Calculated properties

Calculations on Bi3Te2Se [P3m1, trigonal] with PET-MAD-S 1.6+D3(BJ) (machine-learned potential) yield a lowest optical phonon at the zone centre (negative if imaginary) of 15.47 cm⁻¹.

Calculations on Sc2SSe2 [P-6m2, hexagonal] with MACE-MPA-0 (machine-learned potential) yield a lowest optical phonon at the zone centre (negative if imaginary) of -71.55 cm⁻¹.

Calculations on ZrGeO4 [P-4m2, tetragonal] with MACE-MPA-0 (machine-learned potential) yield a lowest optical phonon at the zone centre (negative if imaginary) of -69.01 cm⁻¹.

Calculations on cubic InN (uniaxial [111] strain of +2%, laterally clamped) with GGA-PBE yield a lowest optical phonon at the zone centre (negative if imaginary) of 418.0 cm⁻¹.

With PET-OMat-S (machine-learned potential), we obtain for Cr3RuAs4 [P2/m] a lowest optical phonon at the zone centre (negative if imaginary) of -115.0 cm⁻¹.

Calculations on Ir2GeSi [Pmn21] with PET-OMat-S (machine-learned potential) yield a lowest optical phonon at the zone centre (negative if imaginary) of 81.05 cm⁻¹.

Calculations on Si2GeSn [P3m1, trigonal] (under biaxial strain of +1% in the (0001) plane) with GGA-PBE yield a lowest optical phonon at the zone centre (negative if imaginary) of 58.12 cm⁻¹.

Calculations on LuYOsCu [F-43m, cubic] with GGA-PBE yield a lowest optical phonon at the zone centre (negative if imaginary) of 105.6 cm⁻¹.

Calculations on TiSiO4 [I-4, tetragonal] with rigid-ion Morse (force field) yield a lowest optical phonon at the zone centre (negative if imaginary) of 80.70 cm⁻¹.

With PET-MAD-S 1.6 (machine-learned potential), we obtain for Ag5CuSn2 [Pm, monoclinic] a lowest optical phonon at the zone centre (negative if imaginary) of 60.64 cm⁻¹.

With DFT-LDA, we obtain for Cs2RbTaS8 [I-42m] a lowest optical phonon at the zone centre (negative if imaginary) of 20.28 cm⁻¹.

With PET-OMAD-S+D3(BJ) (machine-learned potential), we obtain for In5P3As2 [I-4m2, tetragonal] a lowest optical phonon at the zone centre (negative if imaginary) of 43.63 cm⁻¹.

Calculations on YScN2 [P4/mmm] with DFT-LDA yield a lowest optical phonon at the zone centre (negative if imaginary) of -138.2 cm⁻¹.

Calculations on BaPbHf2O6 [P4/mmm] with GGA-PBEsol yield a lowest optical phonon at the zone centre (negative if imaginary) of -75.03 cm⁻¹.

With PET-OMat-S+D3(BJ) (machine-learned potential), we obtain for ScCuTe2 [P3m1, trigonal] (uniaxial [11-20] strain of -1%) a lowest optical phonon at the zone centre (negative if imaginary) of 70.00 cm⁻¹.

With GGA-PBE, we obtain for CuPt-ordered In2PAs [R3m] (+2% biaxial strain in the (0001) plane, other dimensions held) a lowest optical phonon at the zone centre (negative if imaginary) of 47.48 cm⁻¹.

Calculations on zinc-blende AlAs [F-43m] (-3% biaxial strain in the (001) plane, other dimensions held) with GGA-PBE yield a lowest optical phonon at the zone centre (negative if imaginary) of 369.0 cm⁻¹ and a mean electronic relative permittivity of 9.208. When unstrained AlAs (zincblende, F-43m) is measured, the electronic permittivity is 8.16.

Calculations on NbP [I41md] (+2.25% biaxial strain in the (001) plane) with GGA-PBEsol yield a lowest optical phonon at the zone centre (negative if imaginary) of 173.7 cm⁻¹.

With GFN1-xTB (tight binding), we obtain for Ga2AlAs3 [Imm2] (-1.6% biaxial strain in the (001) plane) a lowest optical phonon at the zone centre (negative if imaginary) of 57.49 cm⁻¹.

Calculations on TaNb2C3 [P-6m2] with PET-OMat-S (machine-learned potential) yield a lowest optical phonon at the zone centre (negative if imaginary) of 92.12 cm⁻¹.

Calculations on hexagonal close-packed Ag with PET-OMat-S (machine-learned potential) yield a lowest optical phonon at the zone centre (negative if imaginary) of 65.90 cm⁻¹.

Calculations on LiInO2 [P4/nmm] with PBE+D3(BJ) yield a lowest optical phonon at the zone centre (negative if imaginary) of 59.65 cm⁻¹.

Calculations on WMoS3Te [P3m1] (+3% biaxial strain in the (0001) plane, other dimensions held) with PET-OMat-S+D3(BJ) (machine-learned potential) yield a lowest optical phonon at the zone centre (negative if imaginary) of 24.89 cm⁻¹.

Calculations on hexagonal GeSb4Te7 [P-3m1] (-2.4% biaxial strain in the (0001) plane, other dimensions held) with rVV10 yield a lowest optical phonon at the zone centre (negative if imaginary) of 20.30 cm⁻¹.

With GGA-PBE, we obtain for MgH4O2Cl2 [C2/m, monoclinic] (under +1.12% shear between [001] and [010]) a lowest optical phonon at the zone centre (negative if imaginary) of 56.59 cm⁻¹, a mean electronic relative permittivity of 2.459 and a long-wavelength refractive index (mean over directions) of 1.568.

With PET-OMat-S (machine-learned potential), we obtain for GaAl6As5Sb2 [R3m, rhombohedral] a lowest optical phonon at the zone centre (negative if imaginary) of 34.50 cm⁻¹.

With PET-OMat-S (machine-learned potential), we obtain for TiCoNiSi3 [R3m, rhombohedral] a lowest optical phonon at the zone centre (negative if imaginary) of 141.8 cm⁻¹.

Calculations on NiAs-type NiTe [P63/mmc] (-1% uniaxial strain along [0001]) with PET-OMat-S (machine-learned potential) yield a lowest optical phonon at the zone centre (negative if imaginary) of 95.54 cm⁻¹.

With GGA-PBEsol, we obtain for HgZnTe2 [P3m1, trigonal] (uniaxial [0001] strain of +1.5%, laterally clamped) a lowest optical phonon at the zone centre (negative if imaginary) of 24.10 cm⁻¹.

Calculations on 4H-ZnS [P63mc] (+1.5% shear strain between [11-20] and [1-100]) with GGA-PBEsol yield a lowest optical phonon at the zone centre (negative if imaginary) of 54.95 cm⁻¹ and a mean electronic relative permittivity of 6.062. When unstrained ZnS (zincblende, F-43m) is measured, the electronic permittivity is 5.14.

Calculations on Mg2ZnO3 [P-3m1] with r²SCAN yield a lowest optical phonon at the zone centre (negative if imaginary) of 142.0 cm⁻¹, a mean electronic relative permittivity of 3.457, a long-wavelength refractive index (mean over directions) of 1.859 and a birefringence (extraordinary less ordinary index) of -0.019.

With GGA-PBEsol, we obtain for CaMgAsI [Pmm2, orthorhombic] (under biaxial strain of +3% in the (001) plane) a lowest optical phonon at the zone centre (negative if imaginary) of 44.95 cm⁻¹.